DFT results

According to DFT (LDA), a (0001)-oriented Ru2Co surface (P-3m1, trigonal) (12.6 Å film) (remark: doubtful) has an electron work function of 5.59 eV. At the r2SCAN+D3(BJ) level, the (10-11) surface of AlB2-type YB2 (P6/mmm) (20.5 Å film) shows an electron work function of 3.20 eV. At the DFT-HSE06 level, a (0001)-oriented Pt8Ag surface (P-31m, trigonal) (20.4 Å film) shows an electron work function of 5.76 eV. At the DFT-r2SCAN level, a (11-20)-oriented Sc4InSnC2 surface (P-6m2, hexagonal) (5.0 Å film) shows an electron work function of 3.33 eV. At the DFT-r2SCAN level, a (100)-oriented orthorhombic CrB surface (4.3 Å film) shows an electron work function of 4.50 eV. As measured, CrB (Cmcm) has a work function of 3.03 eV (298 K). At the DFT-r2SCAN level, a 2D form of Ta2Se shows an electron work function of 3.66 eV. At the DFT-HSE06 level, a (010)-oriented Y6Bi5Te surface (C2/m, monoclinic) (19.8 Å film) shows an electron work function of 3.63 eV. At the DFT-r2SCAN level, a (001)-oriented SrPdIn surface (Pnma, orthorhombic) (16.9 Å film) shows an electron work function of 2.60 eV. According to DFT-HSE06, a (001)-oriented film of SrPd4Bi2 (about 11 Å thick (on the ordered crystal's own axes)) has an electron work function of 3.92 eV. At the DFT-PBEsol level, a (10-10)-oriented Ca2VIr3 surface (P63/mmc, hexagonal) (14.2 Å film) shows an electron work function of 3.21 eV. According to rMS-RPBEl, a (100)-oriented LaCuCoP2 surface (I-4m2, tetragonal) (7.9 Å film) has an electron work function of 3.68 eV. According to BEEF-vdW, a (001)-oriented Sc2Ni6Si surface (C2/m, monoclinic) (10.7 Å film) has an electron work function of 4.81 eV. At the DFT-HSE06 level, a (010)-oriented V4NiGa surface (Cmmm, orthorhombic) (12.4 Å film) shows an electron work function of 4.99 eV. At the DFT-PBEsol level, a (11-20)-oriented IrCo4Ag3 surface (P3m1, trigonal) (4.0 Å film) shows an electron work function of 4.47 eV. At the r2SCAN+SOC level, a (110)-oriented Ru4CuAl5 surface (P4/m, tetragonal) (9.3 Å film) shows an electron work function of 4.31 eV. At the DFT-PBEsol level, a (311)-oriented L12 ScRh3 surface (4.7 Å film) shows an electron work function of 4.55 eV. At the DFT-PBEsol level, a (110)-oriented Ba2Sr2Zn surface (I4/mmm, tetragonal) (8.7 Å film) shows an electron work function of 2.55 eV. According to DFT-PBEsol, a (100)-oriented B2NP surface (P-4m2, tetragonal) (10.1 Å film) (remark: doubtful) has an electron work function of 4.91 eV. According to HSEsol, a (101)-oriented Hf3Zn2In surface (P4/mmm, tetragonal) (11.7 Å film) has an electron work function of 4.05 eV. At the MS1 level, a (001)-oriented film of TiMoAl4 (about 12 Å thick ({001} on the underlying tetragonal axes)) shows an electron work function of 4.25 eV. According to DFT-r2SCAN, a (10-10)-oriented Hf2TlC surface (P63/mmc, hexagonal) (8.6 Å film) has an electron work function of 3.69 eV. At the DFT-HSE06 level, a (001)-oriented Sr2LaF8 surface (Immm, orthorhombic) (18.2 Å film) shows an electron work function of 7.40 eV. According to DFT-PBEsol, the (100) surface of TaW5Mo (Fmm2) (7.9 Å film) has an electron work function of 4.27 eV. At the DFT-PBEsol level, the (100) surface of InAu2Sb (Pmmn) (8.8 Å film) shows an electron work function of 4.47 eV. According to EV93, the (100) surface of Nb5Sn (Cmmm) (4.6 Å film) has an electron work function of 3.91 eV. At the DFT-PBEsol level, a (100)-oriented LaIrPdGa2 surface (P4/nmm, tetragonal) (4.3 Å film) shows an electron work function of 3.48 eV. At the rev-vdW-DF2 level, a (110)-oriented RhAsP surface (P21/c, monoclinic) (8.0 Å film) shows an electron work function of 4.83 eV. At the DFT-PBEsol level, a (101)-oriented NiCu4Al5 surface (P4/mmm, tetragonal) (8.7 Å film) shows an electron work function of 4.47 eV. At the optPBE-vdW level, the (11-20) surface of Pd2InGa (P63/mmc) (8.3 Å film) shows an electron work function of 4.63 eV. At the HSE06+D3(BJ) level, a 2D form of Ag2RhCl6 (R-3, rhombohedral) (1 layer) shows an electron work function of 7.61 eV. According to PBEsol+SOC, a (110)-oriented NdN surface (Fm-3m, cubic) (3.5 Å film) has an electron work function of 1.72 eV. According to DFT-HSE06, a (001)-oriented Ba4TeI4 surface (C2/m, monoclinic) (10.3 Å film) (remark: doubtful: this k-mesh is coarse for a metal) has an electron work function of 2.37 eV.